Compound & Symmetry & Functional & Result \\
\hline
orthorhombic Bi3Gd5 & Pnma & r2SCAN+rVV10 & Gd 5d partial density of states at the Fermi level per eV per Gd atom 0.43; Gd 4f partial density of states at the Fermi level per eV per Gd atom 0.017; Bi 6s partial density of states at the Fermi level per eV per Bi atom 0.003; Bi 6p partial density of states at the Fermi level per eV per Bi atom 0.066 \\
monoclinic Ca2InLaTe4 & P2/m & r2SCAN+rVV10 & 5s orbital population per Te atom (occupied states) 1.7; occupied Te 5s band centre relative to E_F -11.33 eV; 5p orbital population per Te atom (occupied states) 4.9; occupied Te 5p band centre relative to E_F -2.91 eV \\